Ta3N4 in I-4m2 by r²SCAN => net magnetic moment μ 0.00 μB per atom
rhombohedral Cu<sub>4</sub>SrAs<sub>2</sub> in R-3m, #166 by the RPA on formation and cohesion (on r2SCAN's orbitals) => RPA atomization energy per atom 3.31 eV per atom
YTh4CoPd14 in C2/m by r²SCAN => ΔH<sub>f</sub> -0.86 eV per atom
triclinic BaSiBi<sub>2</sub> in P-1, #2 by r²SCAN => mean atomic volume 34.7 Å3/atom
AlTiN in P3m1 by r²SCAN => mean atomic volume 12.7 Å3/atom
tetragonal BiZn<sub>2</sub>Au in P4/nmm, #129 by r2SCAN+rVV10 => ΔH<sub>f</sub> -0.03 eV per atom
orthorhombic NiHfSi in Pnma, #62 by r²SCAN => shear elastic modulus 115 GPa, modulus of elasticity in tension 286 GPa
monoclinic Cu<sub>2</sub>Ag<sub>2</sub>SeO<sub>5</sub> in P2<sub>1</sub>, #4 by r2SCAN+rVV10 => ΔH<sub>f</sub> -0.60 eV per atom
1T-SnSe2 in P-3m1, (0001) surface by r2SCAN+rVV10 => γ<sub>surf</sub> 0.14 J/m²
rhombohedral Ni<sub>2</sub>GeTe<sub>5</sub> in R-3m, #166 by r2SCAN+rVV10 => calculated density 7.22 g/cm³, decomposition energy ΔE<sub>d</sub> (compound minus competing phases) 12 meV atom⁻¹, E<sub>coh</sub> 3.49 eV per atom, density of states at the Fermi level 0.48 per eV per atom
monoclinic CrP<sub>2</sub>N<sub>5</sub> in P2<sub>1</sub>/c, #14 by HSE06+D3 => calculated minimum direct band gap 2.70 eV, calculated density 3.40 g/cm³
LaAgSb2O5 in P-1 by r2SCAN+rVV10 => ΔH<sub>f</sub> -1.92 eV per atom
Ag4P3 in R-3 by r2SCAN+rVV10 => calculated density 6.91 g/cm³, decomposition energy ΔE<sub>d</sub> (compound minus competing phases) 211 meV atom⁻¹, E<sub>coh</sub> 3.15 eV per atom
trigonal CaLi<sub>4</sub>SeI<sub>4</sub> in P3m1, #156 by HSE06 => calculated energy band gap 4.56 eV
monoclinic Be<sub>2</sub>ZnSi<sub>3</sub>N<sub>6</sub> in Pm, #6 by DD-RSH-CAM with spin-orbit coupling => calculated DD-RSH-CAM minimum direct gap minus fundamental gap 0.24 eV
tetragonal FeMn<sub>3</sub>(101) in P4/mmm, #123 by r²SCAN => γ<sub>surf</sub> 2.09 J/m²